Computed values

Hg₄Se₃Te (space group R3m, no. 160) by PET-MAD-S 1.6 (machine-learned potential) -> bulk modulus 44 GPa
Fe₄MnV (space group F4̄3m, no. 216), using the VMoFe₄ cell parameters by PET-OMat-S (machine-learned potential) -> longitudinal speed of sound in a polycrystal 5.628 km/s, transverse speed of sound in a polycrystal 3.129 km/s, elastic Debye temperature 452.5 K